DFT results

formula & symmetry & functional & remark & highest optical phonon frequency at Γ [1/cm] \\
\hline
monoclinic ordered AlTeBr$_{0.5}$I$_{0.5}$ & Cm, No. 8 & optPBE-vdW & without LO-TO splitting & 416 \\
trigonal CN$_4$Ru$_2$W$_3$ & P3m1, No. 156 & PET-OMat-S (machine-learned potential) & without LO-TO splitting & 704 \\
cubic CuF$_6$In$_2$Mn & Fm$\bar{3}$m, No. 225 & MACE-MPA-0 (machine-learned potential) & without LO-TO splitting & 348 \\
K2HgGeSe4 & I-42m & DFT (PBEsol) & without LO-TO splitting & 264 \\
Ag5Mg & R32 & r2SCAN meta-GGA & without LO-TO splitting & 214 \\
SrGe2Se3 & P-3m1 & DFT-LDA & without LO-TO splitting & 196 \\
hexagonal mercuric oxide & - & r2SCAN+D3(BJ) & without LO-TO splitting & 592 \\
CuIn5 & P4/mmm & PET-OMat-S (machine-learned potential) & without LO-TO splitting & 129 \\